Computed values

Compound  Symmetry  Case  Functional  Remark  Result
hafnium tantalum zirconium silicide (HfTa2ZrSi4)  No. 25  (001)-plane biaxial strain: +2%, cell clamped out of plane  GGA-PBEsol  -  near-Fermi-level density of states (DOS, window half-width ≈ 0.2 eV) 0.454 states/eV per atom
gallium aluminum oxide (GaAlO3)  No. 161  +0.5% (0001) biaxial strain  LDA  -  electron band mass 0.35 m0
Sn2HfGeN4  No. 8  -  MACE-MPA-0 (machine-learned potential)  -  ΔHf -0.32 eV per atom
SiGeN2F2  No. 65  at 3 GPa  HSE06@PBE  -  calculated minimum direct band gap 3.081 eV
aluminum indium phosphide (Al3InP4)  No. 38  ordered Imm2 structure  GGA-PBE  -  ΔHf -0.51 eV per atom
zinc bismuth arsenide (Zn6Bi3As)  No. 166  -  r²SCAN  -  crystallographic density Dx 7.198 g/cm³; average nearest-neighbor distance ⟨dNN⟩ 2.622 Å; cell parameter a 8.663 Å; cell parameter along the c axis 11.65 Å; mean distance d_avg of the 6 nearest atoms from the Bi site 2.818 Å
HfSiC2  P63mc  -  optB88-vdW  doubtful: it includes the strain energy of another functional's geometry  ΔHf -0.19 eV per atom
CuPt-ordered GaAlAs2  No. 160  -1.5% uniaxial deformation along [0001]  GGA-PBEsol  -  calculated band gap 0.72 eV